[r2SCAN+rVV10 with HSE06 band edges] BaMgF4(010) (Cmc21)/Ca3BiN(110) (Pm-3m) interface: valence band offset (film relative to the substrate) = -7.46 eV, conduction band offset (film relative to the substrate) = 1.29 eV
[r2SCAN+rVV10 with HSE06 band edges] Fm-3m SrS(100) on P-3m1 BaMg2P2(10-11): valence band offset (film relative to the substrate) = -1.42 eV, conduction band offset (film relative to the substrate) = 0.243 eV
[r2SCAN+rVV10 with HSE06 band edges] P21/c Ag2SiS3(001) on F-43m AlP(110): valence band offset (film relative to the substrate) = -0.0189 eV, conduction band offset (film relative to the substrate) = 0.223 eV
[r2SCAN+rVV10 with HSE06 band edges] Ga2O3(100) (C2/m)/CdS(100) (F-43m) interface: valence band offset (film relative to the substrate) = -1.91 eV, conduction band offset (film relative to the substrate) = 0.148 eV
[r2SCAN+rVV10 with HSE06 band edges] MgI2(01-11) (P-3m1)/Sr2NI(10-11) (R-3m) interface, fit 2: valence band offset (film relative to the substrate) = -2.31 eV, conduction band offset (film relative to the substrate) = -0.975 eV
[r2SCAN+rVV10 with HSE06 band edges] Pnma Ca2GeO4(100) on I4/mmm SrO2(001): valence band offset (film relative to the substrate) = -0.721 eV, conduction band offset (film relative to the substrate) = 0.0271 eV
[r2SCAN+rVV10 with HSE06 band edges] SnS(100) (Pnma)/CuSbS2(001) (Pnma) interface: valence band offset (film relative to the substrate) = 0.863 eV, conduction band offset (film relative to the substrate) = 0.453 eV
[r2SCAN+rVV10 with HSE06 band edges] BaMgF4(010) (Cmc21)/ZnGa2O4(110) (Fd-3m) interface: valence band offset (film relative to the substrate) = -2.47 eV, conduction band offset (film relative to the substrate) = 2.58 eV
[r2SCAN+rVV10 with HSE06 band edges] P63mc AlN(10-10) on P42/mnm SnO2(100), fit 2: valence band offset (film relative to the substrate) = 1.79 eV, conduction band offset (film relative to the substrate) = 4.58 eV
[r2SCAN+rVV10 with HSE06 band edges] LuNbO4(010) (C2/c)/ZrO2(001) (P42/nmc) interface: valence band offset (film relative to the substrate) = 0.226 eV, conduction band offset (film relative to the substrate) = -0.264 eV
[r2SCAN+rVV10 with HSE06 band edges] Fd-3m MgAl2O4(110) on Pm-3m BaSnO3(110), fit 2: valence band offset (film relative to the substrate) = -0.475 eV, conduction band offset (film relative to the substrate) = 4.21 eV
[r2SCAN+rVV10 with HSE06 band edges] InSb(110) (F-43m)/Rb2CaH4(001) (I4/mmm) interface: valence band offset (film relative to the substrate) = 0.668 eV, conduction band offset (film relative to the substrate) = -3.67 eV
[r2SCAN+rVV10 with HSE06 band edges] CaF2(110) (Fm-3m)/CsO(011) (Immm) interface: valence band offset (film relative to the substrate) = -4.77 eV, conduction band offset (film relative to the substrate) = 1.49 eV
[r2SCAN+rVV10 with HSE06 band edges] LiI(100) (Fm-3m)/Ba3P4(110) (Fdd2) interface: valence band offset (film relative to the substrate) = -2.20 eV, conduction band offset (film relative to the substrate) = 1.69 eV
[r2SCAN+rVV10 with HSE06 band edges] SnO2(100) (P42/mnm)/LuVO4(110) (I41/amd) interface, fit 2: valence band offset (film relative to the substrate) = -0.102 eV, conduction band offset (film relative to the substrate) = -1.67 eV
[r2SCAN+rVV10 with HSE06 band edges] CaF2(110) (Fm-3m)/BaWO4(001) (I41/a) interface: valence band offset (film relative to the substrate) = -1.78 eV, conduction band offset (film relative to the substrate) = 1.50 eV